First-principles data

ωB97M-V//ωB97X-D3(BJ) gives the gas-phase reaction RuF5 + HBr → RuBrF4 + HF a transmission coefficient κ (Eckart tunneling, highest TS, 100 °C) of 1, a transmission coefficient κ (Eckart tunneling, highest TS, 200 °C) of 1, a transmission coefficient κ (Eckart tunneling, highest TS, 300 °C) of 1 and a transmission coefficient κ (Eckart tunneling, highest TS, 400 °C) of 1.

ωB97M-V//ωB97X-D3(BJ) predicts that the ligand-exchange pathway from Ti(CH3)2Cl2 + Al(CH3)3 to Ti(CH3)3Cl + Al(CH3)2Cl in the gas phase has a transmission coefficient κ (Eckart tunneling, highest TS, 100 °C) of 1, a transmission coefficient κ (Eckart tunneling, highest TS, 200 °C) of 1, a transmission coefficient κ (Eckart tunneling, highest TS, 300 °C) of 1 and a transmission coefficient κ (Eckart tunneling, highest TS, 400 °C) of 1.

ωB97M-V//ωB97X-D3(BJ) gives the gas-phase reaction MoCl3F3 + HCl → MoCl4F2 + HF a transmission coefficient κ (Eckart tunneling, highest TS, 100 °C) of 1.2, a transmission coefficient κ (Eckart tunneling, highest TS, 200 °C) of 1.1, a transmission coefficient κ (Eckart tunneling, highest TS, 300 °C) of 1.1 and a transmission coefficient κ (Eckart tunneling, highest TS, 400 °C) of 1.1.

ωB97M-V//ωB97X-D3(BJ) predicts that the gas-phase reaction Hf(CH3O)2Cl2 + CH3OH → Hf(CH3O)3Cl + HCl has a transmission coefficient κ (Eckart tunneling, highest TS, 100 °C) of 1, a transmission coefficient κ (Eckart tunneling, highest TS, 200 °C) of 1, a transmission coefficient κ (Eckart tunneling, highest TS, 300 °C) of 1 and a transmission coefficient κ (Eckart tunneling, highest TS, 400 °C) of 1.

ωB97M-V//ωB97X-D3(BJ) gives the vapor-phase protolysis MoO2I2 + HN(CH3)2 -> MoO2(N(CH3)2)I + HI a transmission coefficient κ (Eckart tunneling, highest TS, 100 °C) of 1.3, a transmission coefficient κ (Eckart tunneling, highest TS, 200 °C) of 1.2, a transmission coefficient κ (Eckart tunneling, highest TS, 300 °C) of 1.1 and a transmission coefficient κ (Eckart tunneling, highest TS, 400 °C) of 1.1.

ωB97M-V//ωB97X-D3(BJ) predicts that the gas-phase protolysis Pt(MeCp)(CH3)3 + CH3CH2OH → Pt(CH3CH2O)(CH3)3 + MeCpH (MeCpH: 1-methylcyclopentadiene) has a transmission coefficient κ (Eckart tunneling, highest TS, 100 °C) of 1, a transmission coefficient κ (Eckart tunneling, highest TS, 200 °C) of 1, a transmission coefficient κ (Eckart tunneling, highest TS, 300 °C) of 1 and a transmission coefficient κ (Eckart tunneling, highest TS, 400 °C) of 1.

ωB97M-V//ωB97X-D3(BJ) predicts that the gas-phase reaction between SiBr4 and SiHCl yielding the insertion product SiHBrClSiBr3 has a transmission coefficient κ (Eckart tunneling, highest TS, 100 °C) of 1, a transmission coefficient κ (Eckart tunneling, highest TS, 200 °C) of 1, a transmission coefficient κ (Eckart tunneling, highest TS, 300 °C) of 1 and a transmission coefficient κ (Eckart tunneling, highest TS, 400 °C) of 1.

ωB97M-V//ωB97X-D3(BJ) gives the gas-phase protolysis Rh(MeCp)(chd) + CH3OH → Rh(CH3O)(chd) + MeCpH (MeCpH: 1-methylcyclopentadiene, chd: 1,3-cyclohexadiene) a transmission coefficient κ (Eckart tunneling, highest TS, 100 °C) of 1, a transmission coefficient κ (Eckart tunneling, highest TS, 200 °C) of 1, a transmission coefficient κ (Eckart tunneling, highest TS, 300 °C) of 1 and a transmission coefficient κ (Eckart tunneling, highest TS, 400 °C) of 1.

ωB97M-V//ωB97X-D3(BJ) predicts that the gas-phase protolysis W(CH3)6 + HCOOH → W(HCOO)(CH3)5 + CH4 has a transmission coefficient κ (Eckart tunneling, highest TS, 100 °C) of 2.2, a transmission coefficient κ (Eckart tunneling, highest TS, 200 °C) of 1.6, a transmission coefficient κ (Eckart tunneling, highest TS, 300 °C) of 1.4 and a transmission coefficient κ (Eckart tunneling, highest TS, 400 °C) of 1.3.

ωB97M-V//ωB97X-D3(BJ) predicts that the gas-phase protolysis Zr(N(CH3)2)4 + N2H4 → Zr(N(CH3)2)3(NH2NH) + HN(CH3)2 has a transmission coefficient κ (Eckart tunneling, highest TS, 100 °C) of 1, a transmission coefficient κ (Eckart tunneling, highest TS, 200 °C) of 1, a transmission coefficient κ (Eckart tunneling, highest TS, 300 °C) of 1 and a transmission coefficient κ (Eckart tunneling, highest TS, 400 °C) of 1.

ωB97M-V//ωB97X-D3(BJ) predicts that the gas-phase protolysis Ta(CH3)3Cl2 + HI → Ta(CH3)3ClI + HCl has a transmission coefficient κ (Eckart tunneling, highest TS, 100 °C) of 1.1, a transmission coefficient κ (Eckart tunneling, highest TS, 200 °C) of 1, a transmission coefficient κ (Eckart tunneling, highest TS, 300 °C) of 1 and a transmission coefficient κ (Eckart tunneling, highest TS, 400 °C) of 1.

ωB97M-V//ωB97X-D3(BJ) gives the gas-phase ligand exchange Rh(EtCp)(cod) + AlH3 → RhH(cod) + AlH2(EtCp) (cod: 1,5-cyclooctadiene) a transmission coefficient κ (Eckart tunneling, highest TS, 100 °C) of 1, a transmission coefficient κ (Eckart tunneling, highest TS, 200 °C) of 1, a transmission coefficient κ (Eckart tunneling, highest TS, 300 °C) of 1 and a transmission coefficient κ (Eckart tunneling, highest TS, 400 °C) of 1.

ωB97M-V//ωB97X-D3(BJ) gives the gas-phase reaction between AlH(CH3)2 and CF3 yielding AlH(CH2)(CH3) and CHF3 by abstraction a transmission coefficient κ (Eckart tunneling, highest TS, 100 °C) of 5.3, a transmission coefficient κ (Eckart tunneling, highest TS, 200 °C) of 2.8, a transmission coefficient κ (Eckart tunneling, highest TS, 300 °C) of 2 and a transmission coefficient κ (Eckart tunneling, highest TS, 400 °C) of 1.7.

ωB97M-V//ωB97X-D3(BJ) gives the gas-phase silylation Rh(acac)(cod) + SiHCl3 → Rh(SiCl3)(cod) + Hacac (Hacac: acetylacetone (enol), acac: acetylacetonate, cod: 1,5-cyclooctadiene) a transmission coefficient κ (Eckart tunneling, highest TS, 100 °C) of 1, a transmission coefficient κ (Eckart tunneling, highest TS, 200 °C) of 1, a transmission coefficient κ (Eckart tunneling, highest TS, 300 °C) of 1 and a transmission coefficient κ (Eckart tunneling, highest TS, 400 °C) of 1.

ωB97M-V//ωB97X-D3(BJ) predicts that the gas-phase reaction Hf(CH3O)4 + PH3 → Hf(CH3O)3(PH2) + CH3OH has a transmission coefficient κ (Eckart tunneling, highest TS, 100 °C) of 1, a transmission coefficient κ (Eckart tunneling, highest TS, 200 °C) of 1, a transmission coefficient κ (Eckart tunneling, highest TS, 300 °C) of 1 and a transmission coefficient κ (Eckart tunneling, highest TS, 400 °C) of 1.

ωB97M-V//ωB97X-D3(BJ) predicts that the gas-phase reaction AlH(CH3O)(CH3) + CH3OH → AlH(CH3O)2 + CH4 has a transmission coefficient κ (Eckart tunneling, highest TS, 100 °C) of 1, a transmission coefficient κ (Eckart tunneling, highest TS, 200 °C) of 1, a transmission coefficient κ (Eckart tunneling, highest TS, 300 °C) of 1 and a transmission coefficient κ (Eckart tunneling, highest TS, 400 °C) of 1.

ωB97M-V//ωB97X-D3(BJ) predicts that the gas-phase silylation MoH2(EtCp)2 + SiH4 → MoH(EtCp)2(SiH3) + H2 has a transmission coefficient κ (Eckart tunneling, highest TS, 100 °C) of 2.1, a transmission coefficient κ (Eckart tunneling, highest TS, 200 °C) of 1.5, a transmission coefficient κ (Eckart tunneling, highest TS, 300 °C) of 1.3 and a transmission coefficient κ (Eckart tunneling, highest TS, 400 °C) of 1.2.

ωB97M-V//ωB97X-D3(BJ) gives the gas-phase reaction AlH(CH3)2 + PH3 → Al(CH3)2(PH2) + H2 a transmission coefficient κ (Eckart tunneling, highest TS, 100 °C) of 2.6, a transmission coefficient κ (Eckart tunneling, highest TS, 200 °C) of 1.8, a transmission coefficient κ (Eckart tunneling, highest TS, 300 °C) of 1.5 and a transmission coefficient κ (Eckart tunneling, highest TS, 400 °C) of 1.3.

ωB97M-V//ωB97X-D3(BJ) gives the gas-phase reaction WF5I + HI → WF4I2 + HF a transmission coefficient κ (Eckart tunneling, highest TS, 100 °C) of 1.5, a transmission coefficient κ (Eckart tunneling, highest TS, 200 °C) of 1.3, a transmission coefficient κ (Eckart tunneling, highest TS, 300 °C) of 1.2 and a transmission coefficient κ (Eckart tunneling, highest TS, 400 °C) of 1.1.

ωB97M-V//ωB97X-D3(BJ) gives the gas-phase protolysis Pt(MeCp)(CH3)2I + HI → Pt(MeCp)(CH3)I2 + CH4 a transmission coefficient κ (Eckart tunneling, highest TS, 100 °C) of 2.1, a transmission coefficient κ (Eckart tunneling, highest TS, 200 °C) of 1.6, a transmission coefficient κ (Eckart tunneling, highest TS, 300 °C) of 1.3 and a transmission coefficient κ (Eckart tunneling, highest TS, 400 °C) of 1.2.

ωB97M-V//ωB97X-D3(BJ) predicts that the ligand-exchange pathway from InCl3 + SiH2I2 to InCl2I + SiH2ClI in the gas phase has a transmission coefficient κ (Eckart tunneling, highest TS, 100 °C) of 1, a transmission coefficient κ (Eckart tunneling, highest TS, 200 °C) of 1, a transmission coefficient κ (Eckart tunneling, highest TS, 300 °C) of 1 and a transmission coefficient κ (Eckart tunneling, highest TS, 400 °C) of 1.

ωB97M-V//ωB97X-D3(BJ) gives the gas-phase reaction Ta(OH)3Cl2 + H2O → Ta(OH)4Cl + HCl a transmission coefficient κ (Eckart tunneling, highest TS, 100 °C) of 1, a transmission coefficient κ (Eckart tunneling, highest TS, 200 °C) of 1, a transmission coefficient κ (Eckart tunneling, highest TS, 300 °C) of 1 and a transmission coefficient κ (Eckart tunneling, highest TS, 400 °C) of 1.

ωB97M-V//ωB97X-D3(BJ) predicts that the oxidative addition MoCl4(g) + Cl2(g) → MoCl6(g) has a triplet-path quantum tunneling correction factor (Eckart method, highest TS, T = 100 °C) of 1.5, a triplet-path quantum tunneling correction factor (Eckart method, highest TS, T = 200 °C) of 1.3, a triplet-path quantum tunneling correction factor (Eckart method, highest TS, T = 300 °C) of 1.2 and a triplet-path quantum tunneling correction factor (Eckart method, highest TS, T = 400 °C) of 1.1.

ωB97M-V//ωB97X-D3(BJ) predicts that the gas-phase protolysis Ir(MeCp)(chd) + HBr → Ir(chd)Br + MeCpH (MeCpH: 1-methylcyclopentadiene, chd: 1,3-cyclohexadiene) has a transmission coefficient κ (Eckart tunneling, highest TS, 100 °C) of 1, a transmission coefficient κ (Eckart tunneling, highest TS, 200 °C) of 1, a transmission coefficient κ (Eckart tunneling, highest TS, 300 °C) of 1 and a transmission coefficient κ (Eckart tunneling, highest TS, 400 °C) of 1.